Compound  Symmetry  Case  Method  Remark  Result
2H-aluminum nitride  -  Sc replacing Al paired with Zr replacing Al (Sc(Al)–Zr(Al)), charge +1, atom: Sc with 5 N at 2.02 to 2.80 Å, part of the defect  r2SCAN ΔSCF  such values missed their lab check, which had only other elements  Sc 2p XPS chemical shift vs. Sc on the Al site (q = 0) 0.50 eV; initial-state component of the Sc 2p XPS chemical shift, referenced to scandium substituting for aluminum in the 0 charge state 0.53 eV; Sc 2p XPS shift due to final-state effects (referenced to scandium substituting for aluminum in the 0 charge state) -0.03 eV
ordered Hf0.5Zr0.5O2  Pc, No. 7  C replacing O paired with Sc replacing Hf (C(O)–Sc(Hf)), polar orthorhombic phase, Hf and Zr in alternate (001) planes, charge +1, on the O site with 2 Hf at 2.04 to 2.13 Å and 1 Zr at 2.17 Å, atom: Sc with 6 O at 2.10 to 2.18 Å and 1 C at 2.24 Å, part of the defect  PBEsol ΔSCF on r2SCAN geometries  such values missed their lab check, which had only other elements; the ground state's spin is unsure  Sc 2p XPS chemical shift vs. Sc on the Hf site (q = -1) -0.59 eV